First-principles data

According to RPBE, TaSiC$_{2}$ (space group P3m1) (P3m1 ordering, 25% unlike pairs) (remark: doubtful: it includes the strain energy of another functional's geometry) has a total-energy difference E − E(ordered P63mc) of -81.86 meV per atom.
At the TPSS level, WSiC$_{2}$ (space group P3m1) (P3m1 ordering, 38% unlike pairs) (remark: doubtful: it includes the strain energy of another functional's geometry) shows a total-energy difference E − E(ordered P63mc) of -68.32 meV per atom.
At the optB86b-vdW level, WSeTe (space group P-3m1) (P-3m1 ordering, 25% unlike pairs) (remark: doubtful: it includes the strain energy of another functional's geometry) shows a total-energy difference E − E(ordered P63mc) of 4.505 meV per atom.
According to r²SCAN+rVV10, WSSe (space group P-6m2) (P-6m2 ordering, 30% unlike pairs) (remark: doubtful: it includes the strain energy of another functional's geometry) has a total-energy difference E − E(ordered P63mc) of 5.633 meV per atom.
At the DFT-PBE level, ZrSiC$_{2}$ (space group P3m1) (P3m1 ordering, 38% unlike pairs) shows a total-energy difference E − E(ordered P63mc) of -40.62 meV per atom.
At the DFT-PBE level, ordered Sn$_{0.5}$Si$_{0.5}$C (space group P3m1) (P3m1 ordering, 25% unlike pairs) shows a total-energy difference E − E(ordered P63mc) of 16.77 meV per atom.
According to Stillinger-Weber (force field), ordered ZnS$_{0.5}$Se$_{0.5}$ (space group P3m1) (P3m1 ordering, 12% unlike pairs) has a total-energy difference E − E(ordered P63mc) of -3.308 meV per atom.